DFT results

With r²SCAN+U and HSE06, we obtain for SrNiF4 [P21/c, no. 14] an electronic dielectric constant of 2.26, a phonon contribution to the static permittivity of 5.99, a refractive index of 1.50, a birefringence magnitude of 0.029, a sub-gap reflectivity R of 0.040 and an αe of 5.76 Å³ per formula unit.